DFT results

Q: What does r2SCAN+rVV10 give for RhC2O5 [Pbam]?
A: The magnetic moment is 0.00 μB/atom.

Q: What does r2SCAN give for InGa$_{2}$AlO$_{6}$ [P2$_{1}$/c]?
A: The magnetic moment is 0.00 μB/atom.

Q: What does r2SCAN+rVV10 give for HgCd$_{2}$BeTe$_{4}$ [Pmn2$_{1}$]?
A: The magnetic moment is 0.00 μB/atom.

Q: What does r2SCAN+U give for Sm$_{2}$Cu$_{3}$O$_{6}$ [C2/m] (remark: 4f moments left out)?
A: The magnetic moment is 0.00 μB/atom.

Q: What does r2SCAN+rVV10 give for BiSc$_{2}$AlTe$_{5}$ [Pm]?
A: The magnetic moment is 0.00 μB/atom.

Q: What does r2SCAN+rVV10 give for Ag$_{2}$BiGeO$_{5}$ [P2$_{1}$/c]?
A: The magnetic moment is 0.00 μB/atom.

Task: estimate the r2SCAN result for CuGaO [C2/m].
Answer: magnetic moment 0.00 μB/atom

Q: What does r2SCAN give for Ag$_{4}$TeO$_{5}$ [I$\bar{4}$m2]?
A: The magnetic moment is 0.00 μB/atom.

Task: estimate the r2SCAN result for LiAg$_{2}$AsO$_{4}$ [P$\bar{4}$2c].
Answer: magnetic moment 0.00 μB/atom

Task: estimate the r2SCAN+rVV10 result for YNbPd$_{2}$Se$_{5}$ [C2].
Answer: magnetic moment 0.00 μB/atom

Task: estimate the r2SCAN+D4 result for S [C2/c].
Answer: magnetic moment 0.00 μB/atom

Q: What does r2SCAN give for Mn$_{4}$GaSb [P$\bar{6}$m2]?
A: The magnetic moment is 0.00 μB/atom.

Q: What does r2SCAN give for Na$_{3}$AgSn$_{2}$(OH)$_{2}$F$_{10}$ [P1]?
A: The magnetic moment is 0.00 μB/atom.

Task: estimate the r2SCAN result for Al$_{9}$P [Cmcm].
Answer: magnetic moment 0.00 μB/atom

Q: What does r2SCAN+rVV10 give for Be2TeSe [Pna21]?
A: The magnetic moment is 0.00 μB/atom.

Q: What does r2SCAN+rVV10 give for Mg2Zn2SiN4 [P-1]?
A: The magnetic moment is 0.00 μB/atom.

Task: estimate the r2SCAN+rVV10 result for SmBiMoO$_{5}$ [P4/mmm] (remark: 4f moments left out).
Answer: magnetic moment 0.00 μB/atom

Task: estimate the r2SCAN result for Ga2AlB3 [P63/mmc].
Answer: magnetic moment 0.00 μB/atom

Task: estimate the r2SCAN+rVV10 result for Mn2GeSe5 [P21/m].
Answer: magnetic moment 0.78 μB/atom

Task: estimate the r2SCAN result for Be3B2C [Pnma].
Answer: magnetic moment 0.00 μB/atom

Task: estimate the r2SCAN+rVV10 result for ScVAsSe$_{2}$ [P2/m] (remark: the magnetic order is undecided).
Answer: magnetic moment 0.06 μB/atom

Task: estimate the r2SCAN+rVV10 result for orthorhombic GeS$_{2}$ [Fdd2].
Answer: magnetic moment 0.00 μB/atom

Task: estimate the r2SCAN result for Mo$_{7}$C$_{2}$ [P2$_{1}$/c].
Answer: magnetic moment 0.00 μB/atom

Q: What does r2SCAN give for Ti$_{2}$FeCoSi [Cm]?
A: The magnetic moment is 0.00 μB/atom.